Computed values

KHgTlTe in F-43m, no. 216 / r2SCANh / calculated maximum bandgap in the neighbourhood of the Fermi energy 1.955 eV / calculated energy gap between occupied and unoccupied states 1.955 eV
Cr₂GaC MAX phase in P6₃/mmc, no. 194, Pb on the Ga site, 1 of 8 replaced / mBEEF (remark: doubtful: it includes the strain energy of another functional's geometry) / substitution energy 0.22 eV
Rb₂TcCl₂I₄(110) surface in C2/m, no. 12, film thickness 12.2 Å / DFT (LDA) / WF 5.17 eV
Y3Sc2In2N7 in R3m, La substituting for Y (site 1 of 3), 1 in 9 / DFT-r2SCAN / lattice parameter a 3.372 Å / lattice constant c 56.69 Å / average nearest-neighbor distance at the 6-coordinate dopant site 2.492 Å / relative change in mean atomic volume 1.353 %
Hf₂CN in R3m, no. 160, neutral Hf vacancy defect (next to 3 C and 1 N), vs. pure elements, 28 atoms/cell / OFR2 (remark: doubtful: it includes the strain energy of another functional's geometry) / formation energy 5.68 eV
Cu₂HgGeS₂Se₂ in Fmm2, no. 42 / DFT-HSE06 / calculated Eg^dir 0.864 eV
La₃Pt₇Ag₂ in C2/m, no. 12, neutral La vacancy defect (20-fold site), 36-atom host supercell / DFT-r2SCAN / average outward relaxation of the first-neighbor shell around the defect -0.050 Å / maximum atomic displacement in the host lattice 0.490 Å
Co₂CuAl₃(101) surface in P4/mmm, no. 123, film thickness 8.1 Å / DFT-HSE06 (remark: doubtful: the cells may be in different spin or electronic states, so their differences needn't come from the stated change) / WF 4.28 eV
Ta₅Nb₂Ni₆ in R-3m, no. 166 / DFT-r2SCAN / average volume per atom 14.3 Å^3/atom
CaPdAs₂ in P2₁/m, no. 11 / DFT-r2SCAN / lattice parameter a 4.279 Å / unit-cell edge length b 4.685 Å / lattice constant c 8.589 Å
RhAgTe₄ in P2/m, no. 10, neutral Te vacancy defect (4-fold site), 24-atom host supercell / DFT-HSE06 / DOS within ~0.4 eV of EF 0.274 states/eV per atom
NiAgCu₂Al₆ in P3m1, no. 156, Fe on the Ni site, 1 of 4 replaced / DFT-r2SCAN / DOS within ~0.4 eV of EF 0.214 states/eV per atom
ScTe(11-20) surface in P6₃/mmc, no. 194, film thickness 10.2 Å / DFT (LDA) / DOS within ~0.4 eV of EF 0.887 states/eV per atom
CaCu₁₁Si in P-1, no. 2, neutral Cu vacancy defect (next to 8 Cu and 2 Si), 26-atom host supercell / DFT-HSE06 / DOS within ~0.4 eV of EF 0.247 states/eV per atom
HfZrIr2W2 in Imm2 / DFT-r2SCAN / elastic Debye temperature θD 315.8 K
chalcopyrite ZnGeN₂(110) surface, film thickness 4.8 Å / DFT-HSE06 / average nearest-neighbor distance 1.820 Å / z_max − z_min of the slab's atomic positions 3.601 Å / shortest interatomic contact 1.735 Å
Hf2Ta2C3 in R3m / MVS (remark: doubtful: the average over energy may be far from the value at the Fermi level itself, and can even change the other way) / DOS within ~0.4 eV of EF 0.343 states/eV per atom
Li₆CoO₄ in P4₂/nmc, no. 137, Zn on the Li site (site 2 of 2), 1 of 24 replaced / DFT-PBEsol (remark: doubtful: this method may have relaxed the cell to another structure than the given one) / max. atomic spin moment ms 2.239 μB
TaWN₂ in Cmc2₁, no. 36, Sb on the Ta site, 1 of 8 replaced / DFT-PBEsol / DOS within ~0.4 eV of EF 0.363 states/eV per atom
AgAlSe₂ in P4₂/m, no. 84 / HSEsol / calculated electronic band gap 3.51 eV; vs measured: AgAlSe2 (chalcopyrite, I-42d): band gap 2.55 eV
YIrZn in P31m, no. 157, Sc on the Y site, 1 of 9 replaced / DFT-HSE06 / DOS within ~0.4 eV of EF 0.383 states/eV per atom
SrCa2Mg9 in R-3m, Y substituting for Ca, 1 in 8 / DFT-HSE06 / DOS within ~0.4 eV of EF 0.513 states/eV per atom
NbVB2 in Pm / DFT-PBEsol / DOS within ~0.4 eV of EF 0.303 states/eV per atom / enthalpy of mixing ΔH_mix from the Cmcm end members NbB and VB 44.90 meV atom⁻¹
Ca₂MgPt₄Ge₃ in C222, no. 21 / r2SCAN+D3(BJ) / DOS within ~0.4 eV of EF 0.462 states/eV per atom
Ba2SrO3 in Fddd, N substituting for O (site 1 of 2), 1 in 12 / DFT (LDA) / calculated energy gap between occupied and unoccupied states 0.067 eV
akimotoite (MgSiO₃), Fe on the Mg site, 1 of 8 replaced / DFT-r2SCAN / lattice parameter a 4.735 Å / lattice constant c 13.62 Å / average nearest-neighbor distance at the 6-coordinate dopant site 2.119 Å / relative change in mean atomic volume 0.607 %
Ni₂Au₃CuSn₆(11-20) surface in P-31m, no. 162, film thickness 7.2 Å / DFT-HSE06 (remark: doubtful: it includes the strain energy of another functional's geometry) / surface energy γ 0.89 J/m^2
HfTi₂Cr₂N₅ in R3m, no. 160, Sn on the Ti site (site 1 of 2), 1 of 8 replaced / DFT-r2SCAN / DOS within ~0.4 eV of EF 0.277 states/eV per atom / spin polarization near EF -10.01 % / net spin magnetic moment per cell 19.4 μB / max. atomic spin moment ms 2.636 μB
Cr₅Al in P4/mmm, no. 123 / BLYP (remark: doubtful) / net spin moment 0.46 μ_B/atom
W₃MoGe₂Si₆ in C2/m, no. 12, As on the Si site (next to 3 Mo, 5 Si and 2 W), 1 of 18 replaced / DFT-r2SCAN / substitution energy 1.12 eV
YPdAu₄ in R3m, no. 160, Zn on the Au site (6-fold site), 1 of 16 replaced / r2SCAN+SOC / DOS within ~0.4 eV of EF 0.409 states/eV per atom
Zn₆S₅Te(100) surface in C2, no. 5, film thickness 5.8 Å / r2SCAN+D3(BJ)-ATM / EA 3.46 eV